Calculated properties

Within N12, CaMgTl2Br6 [R-3] is found to have a harmonic average of the effective mass of holes over crystal directions of 3.710 m₀.

BeZnS₂ [Cm] was studied in DFT-r2SCAN, where its harmonic average of the effective mass of holes over crystal directions equals 0.500 m₀.

Within DFT-r2SCAN, AlB₃P₃As [Pm] is found to have a harmonic average of the effective mass of holes over crystal directions of 0.355 m₀, a Voigt–Reuss–Hill shear modulus of 105.0 GPa, an isotropic Young's modulus in the Voigt–Reuss–Hill (VRH) scheme of 248.3 GPa, a Voigt-Reuss-Hill Poisson ratio ν_VRH of 0.182 and a calculated Vickers hardness (empirical relation) of 15.86 GPa.

MgCd3S2Se2 [Fmm2] was studied in DFT (LDA), where its harmonic average of the effective mass of holes over crystal directions equals 0.279 m₀.

MgCdSi₂P₄ [I4̄] was studied in WC, where its harmonic average of the effective mass of holes over crystal directions equals 0.349 m₀.

Within DFT-r2SCAN, Zn₂AlPN₄ [I4̄] is found to have a harmonic average of the effective mass of holes over crystal directions of 1.159 m₀.

Within r2SCAN+rVV10, Ge₆SeS₅ [Cm] (remark: doubtful: the gap is so narrow that the bands may be inverted) is found to have a harmonic average of the effective mass of holes over crystal directions of 0.639 m₀.

LaSi2TaO8 [I-4] was studied in r2SCAN+rVV10, where its harmonic average of the effective mass of holes over crystal directions equals 1.193 m₀.